TPSS predicts that ZrV<sub>3</sub>Co<sub>2</sub> [Fmm2] (remark: doubtful: it includes the strain energy of another functional's geometry) has an energy of mixing from V2Co and Zr2Co in the I4/mcm structure of 79.39 meV/atom.